Simulation summary

Q: What does optB88-vdW give for CuHSe (space group Ama2, No. 40)?
A: The calculated min. direct gap is 0.553 eV.

Q: What does GGA-PBEsol give for HfZr2TiO8 (space group C222) (-3% biaxial strain in the (010) plane)?
A: The strain energy is 20.50 meV per atom and the mean biaxial stress (tension positive) is -8.001 GPa.

Q: What does r²SCAN give for CoCu11 (space group C2/m, No. 12) (+4.5% biaxial strain in the (010) plane, other dimensions held)?
A: The net spin moment is 0.16 Bohr magnetons per atom.

Task: estimate the RS-DDH result for oxammite (C2H10N2O5) (+0.8% biaxial strain in the (100) plane).
Answer: calculated VBM–CBM gap 7.53 eV

Q: What does MACE-MPA-0 (machine-learned potential) give for AgCu2I4 (space group P-42m)?
A: The C44 is 8.94 GPa, the Poisson's ratio νH in the Hill approximation is 0.331, the polycrystalline longitudinal sound velocity is 2.277 km s⁻¹, the transverse acoustic velocity vT in polycrystalline form is 1.145 km s⁻¹ and the elastic Debye temperature θD is 118.3 K.

Task: estimate the r²SCAN result for Hg3S2Se (space group P-4m2) (P-4m2 order with 22% unlike pairs).
Answer: unit cell dimension a 4.263 Å, c-axis lattice parameter 18.04 Å, ρ_calc 7.548 g/cm^3 and average nearest-neighbor distance 2.601 Å

Q: What does r2SCAN+D3(BJ) give for C3H5NO2 (space group P-1)?
A: The atomic volume is 8.3 Å^3/atom.

Task: estimate the r²SCAN result for InSc3N4 (space group R3m, No. 160) (+3.6% biaxial strain in the (0001) plane).
Answer: mh* (harmonic average over directions) 0.696 mₑ and mean biaxial stress (tension positive) 8.837 GPa